First-principles data

Formula  System  Method  Remark  Activation barrier (from the adsorbed state) [eV]  Transition-state energy (relative to the separated reactants) [eV]  Reverse barrier (from the adsorbed products) [eV]
alpha-cristobalite SiO2 (101) surface, single silanol coverage 4.9 /nm²  reaction O-H* + Si(OEt)4 → O-Si(OEt)3* + EtOH (first ligand exchange), 1.63 nm² cell  RPBE//r²SCAN+rVV10  r2SCAN+rVV10 missed its lab check on barriers  1.54  1.56  1.64
Si(111), with one H on each top Si atom  etch step (*Si)2SiF2 + HF(g) + H2O(g) → (*Si)SiF3 + *SiH + H2O(g) (HF breaking the Si-Si back bond, with H2O as the proton's relay; once the site has reacted with 1 HF), 1.15 nm² cell  HSE06-D3(BJ)//r²SCAN+rVV10  r2SCAN+rVV10 missed its lab check on barriers; a lower path may exist  1.60  0.89  2.10
chlorine-covered silicon (001) 2×1 surface  reaction P(SiH3)3(g) + Cl* → P(SiH3)2* + SiH3Cl(g) (exchange with a surface group; the two bonds swap partners) at a surface Ge atom next to Si, 2.36 nm² cell  rev-vdW-DF2//r²SCAN+rVV10  not checked against measurements  0.93  0.61  0.56